Calculated properties

Formula & System & Method & Remark & Result \\
\hline
a 5-layer stack of H-MoTe2 in AbA CaC BcB CaC AbA stacking & sites lettered from the bottom, anions in capitals & rev-vdW-DF2 with spin-orbit coupling & not checked against measurements & E_C − E_vac,top at 0.63 of the Γ→K path -4.222 eV; CBM weight on layer 1 from the bottom 6 %; CBM weight on layer 2 from the bottom 23 %; CBM weight on layer 3 from the bottom 43 %; CBM weight on layer 4 from the bottom 23 %; CBM weight on layer 5 from the bottom 6 % \\
an In vacancy near the interface of HfO2 on In-terminated InAs(001) & 1.0 Å into the InAs from interface 2, the lower cation-terminated (001) face of InAs against HfO2, at a site bonded to 2 As + 2 O & HSE06 hybrid DFT & one site in one model; one charge is only metastable; includes a wider rearrangement of the stack; this method missed its lab check & Fermi level position above the InAs VBM where the stable charge state changes between -2 and -3 0.56 eV; CTL (-2/-3) depth below the InAs CBM -0.31 eV; ε(-2/-3) − E_VBM, a-HfO₂ 2.71 eV; separation between the amorphous HfO₂ conduction-band edge and the -2/-3 trap level, E_C − E_t 2.85 eV \\
hydroxylated monoclinic ZrO2(-111), with 2.3 terminal OH, 2.3 bridging OH and 2.3 H2O per nm² & reaction O-H* + SiH3(NiPr2) → O-SiH3* + HNiPr2 (first ligand exchange), 1.33 nm² cell & r2SCAN+rVV10 & other bonds change too & d(H–N) at the TS (bond formed) 1.29 Å; d(Si–O) at the TS (bond formed) 2.84 Å; TS bond length of the O–H bond that is cleaved 1.21 Å; TS bond length of the Si–N bond that is cleaved 1.84 Å; lower bound on the TS imaginary frequency 801 cm⁻¹ \\
aminated monoclinic HfO2(001), with 3.8 bridging NH2 and 3.8 bridging OH per nm² & reaction N-H* + ZnEt2 → N-ZnEt* + C2H6 (first ligand exchange), 1.06 nm² supercell & transition-state theory on HSE06-D3(BJ)//r2SCAN+rVV10 & r2SCAN+rVV10 missed its lab check on barriers & log10(k/s⁻¹) from the adsorbed state at 400 °C 3.5 \\
clean Si₀.₅Ge₀.₅(100)-p(2×2) with asymmetric dimers after uptake of 9.8 O/nm² & 1.23 nm² surface cell & rev-vdW-DF2//r2SCAN+rVV10 & a rebuilt layer, which a real surface needn't reach; one random arrangement of the alloy; r2SCAN+rVV10 missed its lab check on level shifts & modification-induced vacuum level shift, measured against the potential deep inside the slab -0.55 eV \\
amorphous Ga-Zn oxide (Ga:Zn = 2:1) & Ga atom (bonded to 4 O at 1.82 to 1.92 Å), defect-free, quenched sample 3 & r2SCAN meta-GGA & such values missed their lab check; a learned potential made the glass & C_Q (e²qQ/h) of ⁷¹Ga 21.2 MHz; η_Q 0.86 \\
hydroxylated anatase TiO₂(001) at a terminal OH coverage of 4.7 nm⁻² & surface O atom (bonded to Ti, and to Si of the adsorbate; accepting an H bond from O; 0.1 Å above the adsorbate-free surface's top heavy atom) beside the adsorbed product of the step O-H* + SiH2Cl2 → O-SiH2Cl* + HCl, adsorption density 0.78 nm⁻² & HSE06 ΔSCF on r2SCAN+rVV10 geometries & its lab check passed, but had no case like this; the real surface's full reconstruction is left out; the product may have lower forms & E_B(O 1s) (adsorbate-free surface E_vac = 0, calibrated to one experimental line) 536.69 eV; O 1s chemical shift referenced to the substrate's own O 1s line 0.94 eV \\
pristine Si(001)(2×1) & band of the bend of SiH bonded to three Si (the lower in wavenumber of 2 such; one mode per cell) at the reacting site after the step BH3(g) → BH2* + H* (at the two atoms of one dimer (bare Si and bare Si)), cell area 2.4 nm² & r2SCAN+rVV10 & not checked against measurements; the product may have lower forms & out-of-plane IR intensity per cell 0.3 km/mol \\
amorphous ternary oxide containing indium and gallium in a mole ratio of 1 to 5 & O atom (bonded to 1 In and 2 Ga; 3.03 Å from the defect) at an O vacancy (charge 0; the missing O was bonded to 1 In and 2 Ga; nearest metals Ga at 1.5 Å, Ga at 1.7 Å, In at 2.2 Å, Ga at 3.5 Å and Ga at 3.6 Å) & LAK on r2SCAN geometries & such values missed their lab check; a learned potential made the glass & ¹⁷O quadrupole coupling C_Q (eQV_zz/h) 4.24 MHz \\
ZrO₂ in the polar orthorhombic phase (space group Pca2_1, No. 29) with uncompensated V_O on 3.12% of O sites & epitaxially constrained to the polar phase's +2% biaxially strained (111) plane, in its own most stable orientation, Zr₃₂O₆₂ cell & r2SCAN meta-GGA & not checked against measurements & minimum pseudocubic lattice parameter 5.112 Å; intermediate pseudocubic lattice parameter 5.116 Å; longest cell edge in the pseudocubic setting 5.329 Å \\
Hf₂Si₂O₅N₂ glass & reaction Si-N + H2 → Si-H + H-N of one molecule with one Si-N bond, at one 1.68 Å bond picked as typical, with the attacked Si bonded to 2 O and 2 N, and the leaving N to 2 Si and 1 Hf at angles of 126° and 134° to the bond, in the product & r2SCAN+rVV10 & a learned potential made the glass; the attacked bond doesn't fully break & Bader atomic charge Q of the attacked silicon centre 3.08 e; leaving N Bader charge -1.90 e; Bader charge of the molecule-derived attacking H -0.67 e; transferred-H Bader charge 0.42 e \\
wurtzite aluminum nitride & Sc(Al)-Hf(Al) pair, charge 0, spin 1/2, about C1 symmetry, nucleus: Al with 4 N at 1.86 to 1.92 Å, 3.05 Å from the atom with the most spin & r2SCAN on HSE06 geometries & - & aluminum-27 nuclear quadrupole coupling eQV_zz/h 3.29 MHz; spin-up minus spin-down electron count in the atom's Voronoi cell 0.087 electrons \\